Computed values

FrBe$_{2}$F$_{5}$ in C2 / r²SCAN / number of electrons in occupied 2p states per F atom 5.6 / band center ε_2p − E$_{VBM}$ of occupied F states -1.86 eV
Mg$_{8}$PdSn$_{2}$ in Immm / r²SCAN / number of electrons in occupied 4d states per Pd atom 9.7 / barycentre of the filled part of the Pd 4d band referenced to the Fermi energy -3.47 eV / number of electrons in occupied 5s states per Sn atom 1.8 / barycentre of the filled part of the Sn 5s band referenced to the Fermi energy -7.72 eV / number of electrons in occupied 5p states per Sn atom 4.4 / barycentre of the filled part of the Sn 5p band referenced to the Fermi energy -2.89 eV
Sr$_{2}$PdPt$_{2}$ in Immm / r²SCAN / number of electrons in occupied 4d states per Pd atom 9.5 / barycentre of the filled part of the Pd 4d band referenced to the Fermi energy -2.62 eV / number of electrons in occupied 5d states per Pt atom 9.3 / barycentre of the filled part of the Pt 5d band referenced to the Fermi energy -2.85 eV
TeS in P1 / r2SCAN+rVV10 / number of electrons in occupied 5s states per Te atom 1.9 / band center ε_5s − E$_{VBM}$ of occupied Te states -11.01 eV / number of electrons in occupied 5p states per Te atom 3.8 / band center ε_5p − E$_{VBM}$ of occupied Te states -2.96 eV / number of electrons in occupied 3p states per S atom 4.3 / band center ε_3p − E$_{VBM}$ of occupied S states -3.64 eV
BaTa4O11 in R32 / r²SCAN / number of electrons in occupied 5p states per Ba atom 5.9 / band center ε_5p − E$_{VBM}$ of occupied Ba states -9.89 eV / number of electrons in occupied 5d states per Ta atom 2.3 / band center ε_5d − E$_{VBM}$ of occupied Ta states -3.65 eV / number of electrons in occupied 2p states per O atom 4.9 / band center ε_2p − E$_{VBM}$ of occupied O states -2.28 eV
Bi2MnF12 in P1 / r2SCAN+U / number of electrons in occupied 6s states per Bi atom 1.4 / band center ε_6s − E$_{VBM}$ of occupied Bi states -7.46 eV / number of electrons in occupied 6p states per Bi atom 0.9 / band center ε_6p − E$_{VBM}$ of occupied Bi states -3.73 eV / number of electrons in occupied 3d states per Mn atom 4.6 / band center ε_3d − E$_{VBM}$ of occupied Mn states -3.69 eV
SrPt in Pnma / r²SCAN / number of electrons in occupied 5d states per Pt atom 9.5 / barycentre of the filled part of the Pt 5d band referenced to the Fermi energy -2.16 eV
Cs$_{3}$K$_{2}$YF$_{9}$ in P$\bar{3}$m1 / r²SCAN / number of electrons in occupied 5p states per Cs atom 5.9 / barycentre of the filled part of the Cs 5p band referenced to the Fermi energy -4.96 eV / number of electrons in occupied 3p states per K atom 6.0 / barycentre of the filled part of the K 3p band referenced to the Fermi energy -9.01 eV / number of electrons in occupied 4d states per Y atom 1.0 / barycentre of the filled part of the Y 4d band referenced to the Fermi energy -1.44 eV
La$_{2}$Ni$_{5}$Zn$_{5}$ in Pmmm / r²SCAN / number of electrons in occupied 3d states per Zn atom 10 / barycentre of the filled part of the Zn 3d band referenced to the Fermi energy -7.45 eV
Y$_{12}$Ni$_{5}$Ga in Immm / r²SCAN / number of electrons in occupied 4p states per Ga atom 2.7 / barycentre of the filled part of the Ga 4p band referenced to the Fermi energy -1.47 eV
C10H8CdClN3S in P-1 / r2SCAN+rVV10 / number of electrons in occupied 4d states per Cd atom 10 / band center ε_4d − E$_{VBM}$ of occupied Cd states -6.65 eV / number of electrons in occupied 2p states per C atom 2.7 / band center ε_2p − E$_{VBM}$ of occupied C states -4.71 eV / number of electrons in occupied 2p states per N atom 3.8 / band center ε_2p − E$_{VBM}$ of occupied N states -4.20 eV
ErRh3Si2 in P6/mmm / r²SCAN / number of electrons in occupied 5d states per Er atom 2.0 / barycentre of the filled part of the Er 5d band referenced to the Fermi energy -2.92 eV / number of electrons in occupied 4d states per Rh atom 8.4 / barycentre of the filled part of the Rh 4d band referenced to the Fermi energy -3.25 eV / number of electrons in occupied 3p states per Si atom 2.7 / barycentre of the filled part of the Si 3p band referenced to the Fermi energy -4.45 eV
ErHP$_{4}$O$_{12}$ in P2$_{1}$/c / r²SCAN / number of electrons in occupied 5d states per Er atom 1.1 / band center ε_5d − E$_{VBM}$ of occupied Er states -3.42 eV / number of electrons in occupied 1s states per H atom 0.4 / band center ε_1s − E$_{VBM}$ of occupied H states -7.27 eV / number of electrons in occupied 3p states per P atom 1.1 / band center ε_3p − E$_{VBM}$ of occupied P states -5.68 eV
Y$_{8}$SiTe$_{4}$S$_{3}$ in R$\bar{3}$m / r2SCAN+rVV10 / number of electrons in occupied 4d states per Y atom 2.2 / number of electrons in occupied 3p states per Si atom 3.2 / barycentre of the filled part of the Si 3p band referenced to the Fermi energy -2.21 eV / number of electrons in occupied 5s states per Te atom 1.6 / barycentre of the filled part of the Te 5s band referenced to the Fermi energy -12.44 eV / number of electrons in occupied 5p states per Te atom 4.6
β-NH$_{4}$CH$_{2}$O$_{2}$N / r2SCAN+rVV10 / number of electrons in occupied 2p states per C atom 1.5 / band center ε_2p − E$_{VBM}$ of occupied C states -5.34 eV / number of electrons in occupied 1s states per H atom 0.5 / band center ε_1s − E$_{VBM}$ of occupied H states -7.22 eV / number of electrons in occupied 2p states per O atom 4.8 / band center ε_2p − E$_{VBM}$ of occupied O states -2.30 eV
TlNiUS$_{3}$ in Cmcm / r²SCAN / number of electrons in occupied 6s states per Tl atom 1.9 / barycentre of the filled part of the Tl 6s band referenced to the Fermi energy -5.11 eV / number of electrons in occupied 6p states per Tl atom 0.8 / number of electrons in occupied 3d states per Ni atom 8.7 / barycentre of the filled part of the Ni 3d band referenced to the Fermi energy -1.77 eV / number of electrons in occupied 6d states per U atom 2.6
BaCuInS$_{3}$ in Cmcm / r²SCAN / number of electrons in occupied 5p states per In atom 1.6 / number of electrons in occupied 3p states per S atom 5.0 / band center ε_3p − E$_{VBM}$ of occupied S states -3.01 eV
Zn$_{2}$SnTa$_{2}$O$_{8}$ in C2/c / r²SCAN / number of electrons in occupied 5d states per Ta atom 2.3 / band center ε_5d − E$_{VBM}$ of occupied Ta states -5.02 eV / number of electrons in occupied 2p states per O atom 5.0 / band center ε_2p − E$_{VBM}$ of occupied O states -3.91 eV
PdCu6 in R-3m / r²SCAN / number of electrons in occupied 4d states per Pd atom 9.5 / barycentre of the filled part of the Pd 4d band referenced to the Fermi energy -3.19 eV / number of electrons in occupied 3d states per Cu atom 9.8 / barycentre of the filled part of the Cu 3d band referenced to the Fermi energy -2.80 eV
Mg$_{2}$RuSi$_{2}$ in C2/m / r²SCAN / number of electrons in occupied 4d states per Ru atom 7.8 / barycentre of the filled part of the Ru 4d band referenced to the Fermi energy -2.72 eV / number of electrons in occupied 3p states per Si atom 3.3 / barycentre of the filled part of the Si 3p band referenced to the Fermi energy -3.52 eV
LiTl$_{2}$MoCl$_{6}$ in R$\bar{3}$m / r2SCAN+U+rVV10 / number of electrons in occupied 6s states per Tl atom 2.0 / band center ε_6s − E$_{VBM}$ of occupied Tl states -3.38 eV / number of electrons in occupied 6p states per Tl atom 0.7 / number of electrons in occupied 4d states per Mo atom 4.6 / band center ε_4d − E$_{VBM}$ of occupied Mo states -2.68 eV / number of electrons in occupied 3p states per Cl atom 5.5
AuZn2Sn in Cm / r²SCAN / number of electrons in occupied 5d states per Au atom 9.7 / barycentre of the filled part of the Au 5d band referenced to the Fermi energy -5.02 eV / number of electrons in occupied 3d states per Zn atom 10 / barycentre of the filled part of the Zn 3d band referenced to the Fermi energy -7.68 eV / number of electrons in occupied 5s states per Sn atom 1.8 / barycentre of the filled part of the Sn 5s band referenced to the Fermi energy -7.32 eV
NiPtTe$_{2}$ in P3m1 / r2SCAN+rVV10 / number of electrons in occupied 5p states per Te atom 4.1 / barycentre of the filled part of the Te 5p band referenced to the Fermi energy -3.74 eV
LaGaO$_{3}$ in P4/mbm / r²SCAN / number of electrons in occupied 5d states per La atom 1.1 / band center ε_5d − E$_{VBM}$ of occupied La states -2.41 eV / number of electrons in occupied 4f states per La atom 0.2 / band center ε_4f − E$_{VBM}$ of occupied La states -1.41 eV / number of electrons in occupied 4s states per Ga atom 0.5 / band center ε_4s − E$_{VBM}$ of occupied Ga states -5.95 eV